DFT results

## AlB₃P₄ (space group Imm2)
PBE+D3(BJ) results
density: 2.266 g/cm³
mean distance to the nearest neighbour: 1.910 Å
lattice constant a: 3.336 Å
lattice constant b: 13.47 Å
lattice constant c: 5.977 Å
mean distance from the P site to its first shell of neighbours: 1.911 Å